DFT results

WHfS2Se2 (P3m1, trigonal) by LDA => electronic density of states near the Fermi level (within about 0.4 eV) 0.203 states/eV per atom
SrIr2 (Fd-3m, cubic), nickel at the iridium position (Ni_Ir), substituted fraction x = 1/16 by r²SCAN => electronic density of states near the Fermi level (within about 0.4 eV) 0.854 states/eV per atom
Sn3Si5 (P3m1) by r²SCAN => electronic density of states near the Fermi level (within about 0.4 eV) 0.061 states/eV per atom
TaFe (Pm-3m, cubic) by RPBE => electronic density of states near the Fermi level (within about 0.4 eV) 0.812 states/eV per atom, spin polarization ratio near the Fermi energy 56.33 %, maximum local spin moment 1.267 Bohr magnetons, ΔE_mix vs. Im-3m Ta and Im-3m Fe -156.7 meV/atom
Zn2CdSb2P4 (P-42m, tetragonal) by optB88-vdW => electronic density of states near the Fermi level (within about 0.4 eV) 0.211 states/eV per atom, Γ-point frequency of the computational cell's topmost phonon branch 292.7 1/cm
BaCuRuAs2 (I-4m2, tetragonal), neutral ruthenium antisite on the copper site (Ru_Cu), supercell of 25 atoms by PBEsol => electronic density of states near the Fermi level (within about 0.4 eV) 0.711 states/eV per atom
InAlTe2 (R-3m, rhombohedral), neutral indium antisite on the aluminum site (In_Al), supercell of 28 atoms by PBE => electronic density of states near the Fermi level (within about 0.4 eV) 0.263 states/eV per atom
Pt3CuAl4 (R3, rhombohedral) by PBEsol => electronic density of states near the Fermi level (within about 0.4 eV) 0.214 states/eV per atom, isotropic shear modulus μ (Hill approximation) 65.27 GPa, aggregate Young's modulus Y (VRH) 174.9 GPa, stiffness matrix element C11 274.9 GPa, stiffness matrix element C12 144.9 GPa, stiffness matrix element C13 133.2 GPa
Li6CuAl (P-6m2, hexagonal), silver at the lithium position (Ag_Li) (site 1 of 2), dopant: Ag, 5.56% by PBEsol => electronic density of states near the Fermi level (within about 0.4 eV) 0.366 states/eV per atom
HfNbN2 (P-3m1), Bi substituting for Nb, 1 in 8 by SCAN => electronic density of states near the Fermi level (within about 0.4 eV) 0.230 states/eV per atom
ZrOsP (P31m, trigonal) by LDA (remark: doubtful: the average over energy may be far from the value at the Fermi level itself, and can even change the other way) => electronic density of states near the Fermi level (within about 0.4 eV) 0.477 states/eV per atom
Bi3Se4 (R-3m, rhombohedral), phosphorus at the selenium position (P_Se) (6-fold site), dopant: P, 25% by LDA => electronic density of states near the Fermi level (within about 0.4 eV) 0.046 states/eV per atom
HfRe2 (P63/mmc, hexagonal), neutral vacant rhenium site (Vac_Re) (site 1 of 2), supercell of 36 atoms by PBEsol => electronic density of states near the Fermi level (within about 0.4 eV) 0.849 states/eV per atom
CdSnPAs (R3m, rhombohedral), neutral vacant tin site (Vac_Sn), supercell of 28 atoms by PBEsol => electronic density of states near the Fermi level (within about 0.4 eV) 0.276 states/eV per atom
In2TeS2 (Imm2) by LDA => electronic density of states near the Fermi level (within about 0.4 eV) 0.134 states/eV per atom, enthalpy of mixing ΔH_mix from the Imm2 end members In2Te3 and In2S3 10.89 meV/atom
TaMoS4, iron at the molybdenum position (Fe_Mo) in a sheet, dopant: Fe, 25% by PBE (remark: doubtful) => electronic density of states near the Fermi level (within about 0.4 eV) 0.280 states/eV per atom
TaW2MoN4 (P-3m1, trigonal), niobium at the tantalum position (Nb_Ta), substituted fraction x = 1/4 by r²SCAN+rVV10 => electronic density of states near the Fermi level (within about 0.4 eV) 0.413 states/eV per atom
NbWMo2S8 (Pm, monoclinic) by r²SCAN (remark: doubtful) => electronic density of states near the Fermi level (within about 0.4 eV) 0.222 states/eV per atom
NaTiO2 (R3m), neutral Ti vacancy, 28-atom cell by r²SCAN+D3(BJ) (remark: doubtful: the average over energy may be far from the value at the Fermi level itself, and can even change the other way) => electronic density of states near the Fermi level (within about 0.4 eV) 0.337 states/eV per atom
Ga5P2Bi3 (Imm2) by r²SCAN+D3(BJ) => electronic density of states near the Fermi level (within about 0.4 eV) 0.074 states/eV per atom
Hf2CuZnSi4 (P-4m2, tetragonal) by PBE => electronic density of states near the Fermi level (within about 0.4 eV) 0.170 states/eV per atom
spinel Co2SiO4, neutral silicon antisite on the cobalt site (Si_Co), supercell of 28 atoms by r²SCAN => electronic density of states near the Fermi level (within about 0.4 eV) 0.139 states/eV per atom, spin polarization ratio near the Fermi energy -100 %, net μ_spin per cell 19 Bohr magnetons, maximum local spin moment 2.617 Bohr magnetons
Ni7Au (Fm-3m, cubic), zinc at the gold position (Zn_Au), substituted fraction x = 1/4 by PBEsol => electronic density of states near the Fermi level (within about 0.4 eV) 1.477 states/eV per atom, maximum local spin moment 0.665 Bohr magnetons
NbSSe (P-6m2, hexagonal), bismuth at the niobium position (Bi_Nb) (next to 6 S), substituted fraction x = 1/8 by rVV10 => electronic density of states near the Fermi level (within about 0.4 eV) 0.567 states/eV per atom